Computed values

ωB97X-D3(BJ) run on gaseous SnMe3(OSiH3)⁻, doublet, anion of: trimethyl(siloxo)tin (remark: the ion is at best metastable) finished: maximum Hirshfeld spin on an individual methyl ligand = 0.21, Hirshfeld spin population on the siloxo ligand = 0.21
ωB97X-D3(BJ) run on gaseous SnMe3(NCO)⁺, doublet, cation of: (isocyanato)trimethyltin finished: maximum Hirshfeld spin on an individual methyl ligand = 0.70, Hirshfeld spin population on the isocyanato ligand = 0.07
ωB97X-D3(BJ) run on gaseous GaMe3(CO)⁺, doublet, cation of: carbonyltrimethylgallium finished: maximum Hirshfeld spin on an individual methyl ligand = 0.74, Hirshfeld spin population on the carbonyl ligand = 0.01
ωB97X-D3(BJ) run on gaseous InMe2(OAc)⁺, doublet, cation of: (acetato)dimethylindium finished: maximum Hirshfeld spin on an individual methyl ligand = 0.75, Hirshfeld spin population on the acetato ligand = 0.02
ωB97X-D3(BJ) run on gaseous InMe2(OH)⁻, doublet, anion of: hydroxodimethylindium finished: maximum Hirshfeld spin on an individual methyl ligand = 0.12, sum of Hirshfeld spin populations on O and H of the hydroxo ligand = 0.06
ωB97X-D3(BJ) run on gaseous GaMe2Br⁺, doublet, cation of: bromodimethylgallium finished: maximum Hirshfeld spin on an individual methyl ligand = 0.68, unpaired spin population on bromine from Hirshfeld analysis = 0.08
ωB97X-D3(BJ) run on gaseous GaMe2F⁺, doublet, cation of: fluorodimethylgallium finished: maximum Hirshfeld spin on an individual methyl ligand = 0.69, unpaired spin population on fluorine from Hirshfeld analysis = 0.04
ωB97X-D3(BJ) run on gaseous SnMe3(SiH3)⁻, doublet, anion of: trimethyl(silyl)tin (remark: the ion is at best metastable) finished: maximum Hirshfeld spin on an individual methyl ligand = 0.18, net spin on the silyl (SiH₃) ligand in the Hirshfeld scheme = 0.42
ωB97X-D3(BJ) run on gaseous SnMe2(OH), name: hydroxodimethyltin finished: maximum Hirshfeld spin on an individual methyl ligand = 0.13, sum of Hirshfeld spin populations on O and H of the hydroxo ligand = 0.09
ωB97X-D3(BJ) run on gaseous SnMe3(OSiH3)⁺, doublet, cation of: trimethyl(siloxo)tin finished: maximum Hirshfeld spin on an individual methyl ligand = 0.71, Hirshfeld spin population on the siloxo ligand = 0.07
ωB97X-D3(BJ) run on gaseous InMe2Br⁺, doublet, cation of: bromodimethylindium finished: maximum Hirshfeld spin on an individual methyl ligand = 0.73, unpaired spin population on bromine from Hirshfeld analysis = 0.06
ωB97X-D3(BJ) run on gaseous AlMe3(OMe2)⁺, doublet, cation of: (dimethyl ether)trimethylaluminium finished: maximum Hirshfeld spin on an individual methyl ligand = 0.77, Hirshfeld spin population on the dimethyl ether ligand = 0.01
ωB97X-D3(BJ) run on gaseous GaMe3(SMe2)⁺, doublet, cation of: (dimethyl sulfide)trimethylgallium finished: maximum Hirshfeld spin on an individual methyl ligand = 0.77, Hirshfeld spin population on the dimethyl sulfide ligand = 0.01
ωB97X-D3(BJ) run on gaseous SnMe3(dmae)⁻, doublet, anion of: (2-dimethylaminoethoxo)trimethyltin (remark: the ion is at best metastable) finished: maximum Hirshfeld spin on an individual methyl ligand = 0.22, Hirshfeld spin population on the 2-dimethylaminoethoxo ligand = 0.18
ωB97X-D3(BJ) run on gaseous SnMe3(OCH2CF3)⁺, doublet, cation of: trimethyl(2,2,2-trifluoroethoxo)tin finished: maximum Hirshfeld spin on an individual methyl ligand = 0.74, Hirshfeld spin population on the 2,2,2-trifluoroethoxo ligand = 0.03
ωB97X-D3(BJ) run on gaseous GaMe2(dmae)⁺, doublet, cation of: (2-dimethylaminoethoxo)dimethylgallium finished: maximum Hirshfeld spin on an individual methyl ligand = 0.71, Hirshfeld spin population on the 2-dimethylaminoethoxo ligand = 0.11
ωB97X-D3(BJ) run on gaseous AlMe2(OEt)⁺, doublet, cation of: ethoxodimethylaluminium finished: maximum Hirshfeld spin on an individual methyl ligand = 0.68, OEt Hirshfeld spin population = 0.06
ωB97X-D3(BJ) run on gaseous InMe2(O2CH)⁺, doublet, cation of: (formato)dimethylindium finished: maximum Hirshfeld spin on an individual methyl ligand = 0.75, Hirshfeld spin population on the formato ligand = 0.02
ωB97X-D3(BJ) run on gaseous AlMe2F⁺, doublet, cation of: fluorodimethylaluminium finished: maximum Hirshfeld spin on an individual methyl ligand = 0.69, unpaired spin population on fluorine from Hirshfeld analysis = 0.01
ωB97X-D3(BJ) run on gaseous AlMe2(OAc)⁺, doublet, cation of: (acetato)dimethylaluminium finished: maximum Hirshfeld spin on an individual methyl ligand = 0.72, Hirshfeld spin population on the acetato ligand = 0.01
ωB97X-D3(BJ) run on gaseous GaMe2(O2CH)⁺, doublet, cation of: (formato)dimethylgallium finished: maximum Hirshfeld spin on an individual methyl ligand = 0.70, Hirshfeld spin population on the formato ligand = 0.02
ωB97X-D3(BJ) run on gaseous GaMe3(PH3)⁺, doublet, cation of: trimethyl(phosphine)gallium finished: maximum Hirshfeld spin on an individual methyl ligand = 0.76, PH3 ligand spin population (Hirshfeld) = 0.01
ωB97X-D3(BJ) run on gaseous SnMe3Ph⁻, doublet, anion of: trimethyl(phenyl)tin (remark: the ion is at best metastable) finished: maximum Hirshfeld spin on an individual methyl ligand = 0.24, Hirshfeld spin population on the phenyl ligand = 0.03
ωB97X-D3(BJ) run on gaseous GaMe2(vinyl)⁺, doublet, cation of: dimethyl(vinyl)gallium finished: maximum Hirshfeld spin on an individual methyl ligand = 0.74, Hirshfeld spin density on the vinyl ligand = 0.05
ωB97X-D3(BJ) run on gaseous GaMe3(PMe3)⁺, doublet, cation of: trimethyl(trimethylphosphine)gallium finished: maximum Hirshfeld spin on an individual methyl ligand = 0.78, Hirshfeld spin density on the trimethylphosphine ligand = 0.02
ωB97X-D3(BJ) run on gaseous AlMe3(NH3)⁺, doublet, cation of: amminetrimethylaluminium finished: maximum Hirshfeld spin on an individual methyl ligand = 0.77, Hirshfeld spin population ρ_s(NH₃) = 0.01